Calculated properties

Compound & Symmetry & System & Method & Calculated direct gap E_g,dir [eV] & Median photon energy of the optical transitions [eV] \\
\hline
titanite-type CaGe2O5 & C2/c & under 12 GPa & HSE06 hybrid DFT & 5.348 & 12.74 \\